Ti4SnTe8 (space group R-3m) by r2SCAN+rVV10 → volume 29.4 Å³ per atom
Ra3TiNb2O9 (space group C2/m) by r2SCAN+U → volume 14.1 Å³ per atom
K3Os2P3 (space group P21/m) by r2SCAN → volume 23.8 Å³ per atom
V4Cr3Fe2 (space group P-3m1) by r2SCAN → volume 12.7 Å³ per atom
SrIn2NpF8 (space group Pmmm) by r2SCAN+U → volume 17.7 Å³ per atom
Ba2Pt2Sn (space group C2/c) by r2SCAN → volume 27.5 Å³ per atom
KLiMnI4 (space group I-4) by r2SCAN+U+rVV10 → volume 38.9 Å³ per atom
Y4RhSeS2 (space group P2/m) by r2SCAN → volume 22.7 Å³ per atom
TlCu2TcCl8 (space group P-1) by r2SCAN+rVV10 → volume 24.4 Å³ per atom
La4YIn (space group P21/m) by r2SCAN → volume 33.4 Å³ per atom
CsAg2Ca2F7 (space group I4/mmm) by r2SCAN → volume 17.5 Å³ per atom
Zr3SnB (space group Cmcm) by r2SCAN → volume 19.9 Å³ per atom
Ba2CoNbO6 (space group I4/mmm) by r2SCAN+U → volume 13.3 Å³ per atom
Ba2Pd4Zn3In (space group P-4m2) by r2SCAN → volume 21.9 Å³ per atom
TiV (space group P21/m) by r2SCAN → volume 15.9 Å³ per atom
Mg6NiRh2 (space group P42/mnm) by r2SCAN → volume 16.5 Å³ per atom
WMo11 (space group Immm) by r2SCAN → volume 15.7 Å³ per atom
Sr13Rh2 (space group P-1) by r2SCAN → volume 48.8 Å³ per atom
NiPd9Zn2 (space group P4/mmm) by r2SCAN → volume 14.3 Å³ per atom
Tl2HgNpBr8 (space group P2/m) by r2SCAN+U → volume 38.7 Å³ per atom
Cs2GaNpCl6 (space group Fm-3m) by r2SCAN+rVV10 → volume 34.5 Å³ per atom
NiTh(PO4)2 (space group P-3m1) by r2SCAN+U → volume 12.5 Å³ per atom
CoPdO4 (space group Imm2) by r2SCAN+U → volume 9.9 Å³ per atom
La4PtTe2S (space group P2/m) by r2SCAN+rVV10 → volume 30.3 Å³ per atom